Computed values

Q: What does DFT-r2SCAN give for Au2Zn2Al (P2/c, no. 13)?
A: The length of lattice vector a is 4.358 Å, the b-axis length is 9.018 Å and the c is 6.135 Å.

Q: What does DFT-r2SCAN give for B at the C position (site 2 of 2) in Si7C (Cm, no. 8) (1 out of 4)?
A: The length of lattice vector a is 13.75 Å, the b-axis length is 3.611 Å, the c is 12.66 Å, the average distance from the dopant site to its 4 nearest neighbors is 2.090 Å and the ΔV_atom/V_atom is 0.687 %.

Q: What does DFT-r2SCAN give for Si substituting for Al in HfGaAl2 (I4/mmm) (1 in 18)?
A: The length of lattice vector a is 3.880 Å, the c is 8.974 Å, the average distance from the dopant site to its 12 nearest neighbors is 2.900 Å and the ΔV_atom/V_atom is -0.657 %.

Q: What does DFT-r2SCAN give for Ba3Au2Zn2As4 (P-3m1, no. 164)?
A: The length of lattice vector a is 4.478 Å and the c is 16.66 Å.

Q: What does DFT-r2SCAN give for Rb at the Ba position (10-fold site) in Ba3AlO5 (I4/mcm, no. 140) (1 out of 24)?
A: The length of lattice vector a is 7.250 Å, the c is 11.66 Å, the average distance from the dopant site to its 10 nearest neighbors is 3.133 Å and the ΔV_atom/V_atom is 0.643 %.

Task: estimate the DFT-r2SCAN result for Ti substituting for Zr in ZrPd5As (P4/mmm) (1 in 4).
Answer: length of lattice vector a 4.014 Å, c 7.026 Å, average distance from the dopant site to its 12 nearest neighbors 2.791 Å and ΔV_atom/V_atom -1.117 %

Q: What does r2SCAN+D3(BJ) give for Hg at the Ga position (site 4 of 7) in ordered Ga0.875Al0.125Se0.875S0.125 (P3m1, no. 156) (1 out of 21)?
A: The length of lattice vector a is 3.755 Å, the c is 31.66 Å, the average distance from the dopant site to its 4 nearest neighbors is 2.610 Å and the ΔV_atom/V_atom is -0.142 %.

Q: What does DFT-r2SCAN give for La3Ga4 (Immm, no. 71)?
A: The length of lattice vector a is 4.256 Å, the b-axis length is 4.538 Å, the c is 19.10 Å, the mass per unit volume is 6.265 g/cm³, the mean nearest-neighbour distance is 2.832 Å and the mean nearest-neighbour (NN) distance of gallium for a coordination number of 2 is 2.536 Å.

Task: estimate the DFT-r2SCAN result for Si substituting for N (site 1 of 7) in Ga6AlN7 (R3m) (14.3% Si).
Answer: length of lattice vector a 3.202 Å, c 57.93 Å, average distance from the dopant site to its 4 nearest neighbors 2.361 Å and ΔV_atom/V_atom 8.992 %

Task: estimate the DFT-r2SCAN result for Al at the Ni position in Ni3ZnSi2 (P6/mmm, no. 191) (1 out of 18).
Answer: length of lattice vector a 4.932 Å, c 3.710 Å, average distance from the dopant site to its 10 nearest neighbors 2.495 Å and ΔV_atom/V_atom 1.288 %

Q: What does DFT-HSE06 give for ordered Sn0.25Si0.75 (Imm2, no. 44)?
A: The length of lattice vector a is 4.027 Å, the b-axis length is 13.26 Å, the c is 6.984 Å, the mass per unit volume is 3.616 g/cm³, the mean nearest-neighbour distance is 2.416 Å and the smallest separation between two non-hydrogen atoms is 2.372 Å.

Q: What does DFT-r2SCAN give for Ni at the Pt position (10-fold site) in Pt8Al21 (I4_1/a, no. 88) (1 out of 16)?
A: The length of lattice vector a is 12.94 Å, the c is 10.66 Å, the average distance from the dopant site to its 10 nearest neighbors is 2.589 Å and the ΔV_atom/V_atom is -0.600 %.

Q: What does DFT-r2SCAN give for MoRuAl (I4mm, no. 107)?
A: The length of lattice vector a is 2.950 Å and the c is 9.776 Å.

Q: What does DFT-r2SCAN give for Sc3MnC3 (Cmcm)?
A: The length of lattice vector a is 8.035 Å, the b-axis length is 9.662 Å, the c is 4.708 Å, the mass per unit volume is 4.104 g/cm³, the mean nearest-neighbour distance is 1.987 Å and the shortest interatomic distance d_min is 1.779 Å.

Task: estimate the DFT-HSE06 result for Li5NbO5 (C2/c, no. 15).
Answer: length of lattice vector a 5.650 Å, b-axis length 9.213 Å and c 8.946 Å

Q: What does DFT-r2SCAN give for Zr at the Sc position in ScNi2 (Fd-3m, no. 227) (1 out of 8)?
A: The length of lattice vector a is 6.860 Å, the average distance from the dopant site to its 16 nearest neighbors is 2.876 Å and the ΔV_atom/V_atom is 0.258 %.